First-principles data

Crystal; Space group; Method; Volume [Å³ per atom]
Mo3CrC3; Pmn21; r2SCAN meta-GGA; 10.8
AuSnF3; I4/mmm, #139; r2SCAN+rVV10; 14.9
Mo4Si; R32, #155; r2SCAN meta-GGA; 14.8
BaTeO2(SO4); P1, #1; r2SCAN meta-GGA; 16.0
LuScVFe3; P6_3mc, #186; r2SCAN meta-GGA; 15.9
Ba4As2Te; I-42d; r2SCAN+rVV10; 36.6
Fe3Co2Al8; I-43m, #217; r2SCAN meta-GGA; 12.9
Mn3Se2S; Cmc21; r2SCAN+rVV10; 23.4
LiMnRhO4; P3121; r2SCAN+U; 10.3
Sc2RhIr11Sn2B2; P4/mmm, #123; r2SCAN meta-GGA; 14.4
YNb2Al4; I4/mmm, #139; r2SCAN meta-GGA; 18.5
Y2Pt5Bi; P-3m1, #164; r2SCAN meta-GGA; 20.4
Y2SbO5; P2_1/m, #11; r2SCAN+rVV10; 13.5
Na2HgZnAs2; P21/m; r2SCAN+rVV10; 20.8
Fe3VS4; Cc; r2SCAN+rVV10; 14.9
Al2SnSi2; P-3m1, #164; r2SCAN meta-GGA; 20.4